Compound	System	Theory	Remark	Result
pair of neutral Sc and I atoms in vacuum	head-on approach along the lowest potential curve found, at the stated c.m. energy	scalar-relativistic MP2	not checked against measurements; less sure, as one determinant describes the pair poorly	r_min(E = 3000 eV) 0.4226 Å
pair of neutral Fe and Os atoms in vacuum	head-on approach along the lowest potential curve found, at the stated c.m. energy	scalar-relativistic Hartree-Fock	not checked against measurements	r_min(E = 300 eV) 0.852 Å; r_min(E = 1000 eV) 0.644 Å; r_min(E = 3000 eV) 0.4672 Å
pair of neutral Te and Lu atoms in vacuum	head-on approach along the lowest potential curve found, at the stated c.m. energy	scalar-relativistic MP2	not checked against measurements	r_min(E = 1000 eV) 0.737 Å
pair of neutral Ca and Rb atoms in vacuum	head-on approach along the lowest potential curve found, at the stated c.m. energy	scalar-relativistic CCSD(T)	not checked against measurements	r_min(E = 1 eV) 2.990 Å; r_min(E = 3 eV) 2.396 Å; r_min(E = 10 eV) 1.854 Å; r_min(E = 30 eV) 1.470 Å; r_min(E = 100 eV) 1.102 Å; r_min(E = 300 eV) 0.817 Å
pair of neutral Nb and Hg atoms in vacuum	head-on approach along the lowest potential curve found, at the stated c.m. energy	scalar-relativistic PBE0	not checked against measurements	r_min(E = 1 eV) 2.276 Å; r_min(E = 3 eV) 2.081 Å; r_min(E = 10 eV) 1.807 Å; r_min(E = 30 eV) 1.529 Å; r_min(E = 100 eV) 1.227 Å; r_min(E = 300 eV) 0.977 Å
an isolated pair of neutral Mo and I atoms	lowest electronic state found, head-on collision, by centre-of-mass energy	scalar-relativistic Hartree-Fock	not checked against measurements	r_min(E = 1 eV) 2.178 Å; r_min(E = 3 eV) 2.061 Å; r_min(E = 10 eV) 1.843 Å; r_min(E = 30 eV) 1.582 Å; r_min(E = 100 eV) 1.265 Å; r_min(E = 300 eV) 0.978 Å
pair of neutral Mg and Ca atoms in vacuum	head-on approach along the lowest potential curve found, at the stated c.m. energy	scalar-relativistic ωB97M-V	not checked against measurements	r_min(E = 1000 eV) 0.4178 Å; r_min(E = 3000 eV) 0.2556 Å
pair of neutral Sc and Zr atoms in vacuum	head-on approach along the lowest potential curve found, at the stated c.m. energy	scalar-relativistic CCSD(T)	not checked against measurements	r_min(E = 1000 eV) 0.569 Å
pair of neutral Br and Cd atoms in vacuum	head-on approach along the lowest potential curve found, at the stated c.m. energy	scalar-relativistic Hartree-Fock	not checked against measurements	r_min(E = 1000 eV) 0.663 Å; r_min(E = 3000 eV) 0.4697 Å
pair of neutral Os and Pb atoms in vacuum	head-on approach along the lowest potential curve found, at the stated c.m. energy	scalar-relativistic Hartree-Fock	not checked against measurements; lacks spin-orbit coupling, which matters here	r_min(E = 1 eV) 2.235 Å; r_min(E = 3 eV) 2.102 Å; r_min(E = 10 eV) 1.875 Å; r_min(E = 30 eV) 1.615 Å; r_min(E = 100 eV) 1.311 Å
pair of neutral N and Na atoms in vacuum	head-on approach along the lowest potential curve found, at the stated c.m. energy	scalar-relativistic LDA	not checked against measurements	r_min(E = 1 eV) 1.560 Å; r_min(E = 3 eV) 1.437 Å; r_min(E = 10 eV) 1.157 Å; r_min(E = 30 eV) 0.879 Å; r_min(E = 100 eV) 0.634 Å; r_min(E = 300 eV) 0.450 Å
an isolated pair of neutral Si and Lu atoms	lowest electronic state found, head-on collision, by centre-of-mass energy	scalar-relativistic MP2	not checked against measurements	r_min(E = 1000 eV) 0.556 Å
an isolated pair of neutral Mo and Hg atoms	lowest electronic state found, head-on collision, by centre-of-mass energy	scalar-relativistic ωB97M-V	not checked against measurements	r_min(E = 1 eV) 2.346 Å; r_min(E = 3 eV) 2.130 Å; r_min(E = 10 eV) 1.841 Å; r_min(E = 30 eV) 1.546 Å; r_min(E = 100 eV) 1.231 Å; r_min(E = 300 eV) 0.980 Å
pair of neutral H and Sr atoms in vacuum	head-on approach along the lowest potential curve found, at the stated c.m. energy	scalar-relativistic PBE0	not checked against measurements	r_min(E = 1 eV) 1.432 Å; r_min(E = 3 eV) 1.294 Å; r_min(E = 10 eV) 1.039 Å; r_min(E = 30 eV) 0.771 Å; r_min(E = 100 eV) 0.516 Å; r_min(E = 300 eV) 0.3204 Å
pair of neutral Ti and La atoms in vacuum	head-on approach along the lowest potential curve found, at the stated c.m. energy	scalar-relativistic ωB97M-V	not checked against measurements	r_min(E = 1 eV) 1.898 Å; r_min(E = 3 eV) 1.793 Å; r_min(E = 10 eV) 1.613 Å; r_min(E = 30 eV) 1.389 Å; r_min(E = 100 eV) 1.108 Å; r_min(E = 300 eV) 0.860 Å
pair of neutral He and Pb atoms in vacuum	head-on approach along the lowest potential curve found, at the stated c.m. energy	scalar-relativistic CCSD(T)	not checked against measurements	r_min(E = 300 eV) 0.4949 Å; r_min(E = 1000 eV) 0.313 Å; r_min(E = 3000 eV) 0.1893 Å
pair of neutral Rh and Xe atoms in vacuum	head-on approach along the lowest potential curve found, at the stated c.m. energy	scalar-relativistic Hartree-Fock	not checked against measurements	r_min(E = 1000 eV) 0.723 Å; r_min(E = 3000 eV) 0.521 Å
pair of neutral Sc and Te atoms in vacuum	head-on approach along the lowest potential curve found, at the stated c.m. energy	scalar-relativistic Hartree-Fock	not checked against measurements	r_min(E = 1 eV) 2.072 Å; r_min(E = 3 eV) 1.989 Å; r_min(E = 10 eV) 1.767 Å; r_min(E = 30 eV) 1.489 Å; r_min(E = 100 eV) 1.160 Å; r_min(E = 300 eV) 0.869 Å
pair of neutral Y and Tc atoms in vacuum	head-on approach along the lowest potential curve found, at the stated c.m. energy	scalar-relativistic MP2	not checked against measurements; less sure, as one determinant describes the pair poorly	r_min(E = 1000 eV) 0.661 Å
pair of neutral I and Hf atoms in vacuum	head-on approach along the lowest potential curve found, at the stated c.m. energy	scalar-relativistic MP2	not checked against measurements; lacks spin-orbit coupling, which matters here; less sure, as one determinant describes the pair poorly	r_min(E = 1 eV) 2.042 Å; r_min(E = 3 eV) 1.962 Å
pair of neutral N and Al atoms in vacuum	head-on approach along the lowest potential curve found, at the stated c.m. energy	scalar-relativistic r2SCAN	not checked against measurements	r_min(E = 1000 eV) 0.2973 Å; r_min(E = 3000 eV) 0.1675 Å
pair of neutral Ga and Y atoms in vacuum	head-on approach along the lowest potential curve found, at the stated c.m. energy	scalar-relativistic r2SCAN	not checked against measurements	r_min(E = 1000 eV) 0.610 Å; r_min(E = 3000 eV) 0.4286 Å
pair of neutral Be and Ar atoms in vacuum	head-on approach along the lowest potential curve found, at the stated c.m. energy	scalar-relativistic MP2	not checked against measurements	r_min(E = 1 eV) 2.138 Å; r_min(E = 3 eV) 1.623 Å; r_min(E = 10 eV) 1.261 Å; r_min(E = 30 eV) 0.995 Å; r_min(E = 100 eV) 0.696 Å; r_min(E = 300 eV) 0.4519 Å
pair of neutral Cl and Au atoms in vacuum	head-on approach along the lowest potential curve found, at the stated c.m. energy	scalar-relativistic LDA	not checked against measurements	r_min(E = 1 eV) 1.684 Å; r_min(E = 3 eV) 1.627 Å; r_min(E = 10 eV) 1.496 Å; r_min(E = 30 eV) 1.310 Å; r_min(E = 100 eV) 1.063 Å; r_min(E = 300 eV) 0.840 Å